Calculated properties

Crystal & Case & Functional & Remark & Core-level Ru 3d5/2 binding-energy shift (relative to the substrate's own line) [eV] & Initial-state part of the Ru 3d5/2 shift (relative to the substrate's own line) [eV] & Final-state (screening) part of the Ru 3d5/2 shift (relative to the substrate's own line) [eV] \\
\hline
bare, unpassivated (110) RuAl & surface Ru atom (bonded to 6 Al and 4 Ru, and to Ti of the adsorbate; level with the adsorbate-free surface's top heavy atom) beside reacted TiBr4 (split into Br3Ti (on Al and Ru) and Br (on Ru)), coverage 1.00 per nm² & r²SCAN ΔSCF on r²SCAN+rVV10 geometries & its lab check passed, but had no case like this; other products may be lower & 0.50 & 0.23 & 0.27 \\